Simulation summary

Fr3PuF7 in Cm by r²SCAN+U => sizes of spin moments (with spin-orbit coupling, Pu) 3.37 μB, net spin moment (with spin-orbit coupling) 3.85 μB per formula unit
TlBiNiCl6 in P312 by r²SCAN+U+rVV10 => sizes of spin moments (with spin-orbit coupling, Ni) 1.69 μB
UHfTe4 in P2/m by r²SCAN+rVV10 => sizes of spin moments (with spin-orbit coupling, U) 2.04 μB
FePd6Sn in P4/mmm by r2SCAN meta-GGA => sizes of spin moments (with spin-orbit coupling, Fe) 3.62 μB
Ag3Cu2PuO6 in C2/m by r2SCAN meta-GGA => sizes of spin moments (with spin-orbit coupling, Cu) 0.63 μB, sizes of spin moments (with spin-orbit coupling, Pu) 2.73 μB, sizes of spin moments (with spin-orbit coupling, O) 0.17 μB
Cs2PaUO6 in Fm-3m by r2SCAN meta-GGA => sizes of spin moments (with spin-orbit coupling, U) 0.86 μB, net spin moment (with spin-orbit coupling) 0.94 μB per formula unit
RbNaNp2Br8 in P-1 by r²SCAN+rVV10 => sizes of spin moments (with spin-orbit coupling, Np) 3.61 μB, net spin moment (with spin-orbit coupling) 7.76 μB per formula unit
YbOs2Si2 in I4/mmm by r2SCAN meta-GGA => sizes of spin moments (with spin-orbit coupling, Yb) 0.21 μB
NaCuHg2F8 in Cmmm by r2SCAN meta-GGA => sizes of spin moments (with spin-orbit coupling, Cu) 1.16 μB
MnAu3Zn4 in C2/m by r2SCAN meta-GGA => sizes of spin moments (with spin-orbit coupling, Mn) 3.95 μB
Pd6PtAu in C2/m by r2SCAN meta-GGA => sizes of spin moments (with spin-orbit coupling, Pd) 0.21 μB, sizes of spin moments (with spin-orbit coupling, Pt) 0.32 μB, net spin moment (with spin-orbit coupling) 1.52 μB per formula unit
TlVCl3 in P63/mmc by r²SCAN+U+rVV10 => sizes of spin moments (with spin-orbit coupling, V) 2.42 μB
Na3Cu2SbO6 in C2/m by r²SCAN+U => sizes of spin moments (with spin-orbit coupling, Cu) 0.69 μB
CdPtPuO6 in P-31c by r2SCAN meta-GGA => sizes of spin moments (with spin-orbit coupling, Pu) 1.98 μB
LiLaNp2O8 in Cmmm by r2SCAN meta-GGA => sizes of spin moments (with spin-orbit coupling, Np) 0.85 μB
AgCr4SnSe8 in F-43m by r2SCAN meta-GGA => sizes of spin moments (with spin-orbit coupling, Cr) 2.98 μB, net spin moment (with spin-orbit coupling) 12.03 μB per formula unit